{"compound": "TiHfSi2", "space_group": "Pmm2", "system": "on the lattice of TiTaSi2", "method": "TPSS", "DOS within ~0.2 eV of E_F [states/eV per atom]": 0.544, "⟨v_F⟩ [10⁵ m/s]": 4.193}
{"compound": "NbS₄Ta", "space_group": "#187", "system": "(0001) in-plane biaxial strain of +2.4%, no out-of-plane cell relaxation", "method": "rev-vdW-DF2", "DOS within ~0.2 eV of E_F [states/eV per atom]": 0.890, "strain energy [meV atom⁻¹]": 18.25, "average in-plane stress (tensile positive) [GPa]": 5.923}
{"compound": "LaSb₂Zn", "space_group": "#129", "method": "DFT (PBEsol)", "DOS within ~0.2 eV of E_F [states/eV per atom]": 0.408}
{"compound": "GePbRu₆", "space_group": "#187", "method": "DFT (r2SCAN)", "DOS within ~0.2 eV of E_F [states/eV per atom]": 0.906, "spin polarisation in the vicinity of the Fermi level [%]": -38.23, "maximum local spin moment [μ_B]": 0.862}